First-principles data

[ωB97X-D3(BJ)] gaseous Se(OEt)⁺, triplet, cation of: ethoxoselenium: Hirshfeld charge on the Se atom = 0.71 e, Hirshfeld charge on the ethoxo ligand = 0.29 e, Hirshfeld spin population on the Se atom = 1.55, Hirshfeld spin population on the ethoxo ligand = 0.45
[ωB97X-D3(BJ)] gaseous SeOF3⁺, singlet, cation of: trifluorooxoselenium: Hirshfeld charge on the Se atom = 1.02 e, Hirshfeld charge on the O atom = -0.11 e, Hirshfeld charge on each F atom = 0.03 e
[ωB97X-D3(BJ)] gaseous Se(vinyl)⁺, singlet, rearranged, cation of: vinylselenium (remark: a ground state's spin is unsure): Hirshfeld charge on the Se atom = 0.51 e
[ωB97X-D3(BJ)] gaseous Se(iPr)Cl, name: chloro(isopropyl)selenium: Hirshfeld charge on the Se atom = 0.10 e, Hirshfeld charge on the isopropyl ligand = 0.00 e, Hirshfeld charge on the Cl atom = -0.10 e
[ωB97X-D3(BJ)] gaseous SeH(NEtMe)⁺, doublet, cation of: (ethylmethylamido)hydridoselenium (remark: the ion is at best metastable): Hirshfeld charge on the Se atom = 0.39 e, Hirshfeld charge on the lone H on the central Se = 0.10 e, Hirshfeld charge on the ethylmethylamido ligand = 0.51 e, Hirshfeld spin population on the Se atom = 0.38, Hirshfeld spin population on the lone H on the central Se = 0.01, Hirshfeld spin population on the ethylmethylamido ligand = 0.61
[ωB97X-D3(BJ)] gaseous SeBr(NH2)⁺, doublet, cation of: amidobromoselenium: Hirshfeld charge on the Se atom = 0.55 e, Hirshfeld charge on the Br atom = 0.19 e, Hirshfeld charge on the amido ligand = 0.27 e, Hirshfeld spin population on the Se atom = 0.57, Hirshfeld spin population on the Br atom = 0.09, Hirshfeld spin population on the amido ligand = 0.34
[ωB97X-D3(BJ)] gaseous SeH(SiMe3)⁻, doublet, in loosely held pieces, anion of: hydrido(trimethylsilyl)selenium (remark: the ion is at best metastable): Hirshfeld charge on the Se atom = -0.52 e, Hirshfeld spin population on the Se atom = 0.34
[ωB97X-D3(BJ)] gaseous SeO2(OH), name: hydroxodioxoselenium: Hirshfeld charge on the Se atom = 0.64 e, least positive Hirshfeld charge on one lone O on the central Se = -0.32 e, most positive Hirshfeld charge on one lone O on the central Se = -0.28 e, Hirshfeld charge on the hydroxo ligand = -0.04 e, Hirshfeld spin population on the Se atom = 0.29, lowest Hirshfeld spin population on one lone O on the central Se = 0.28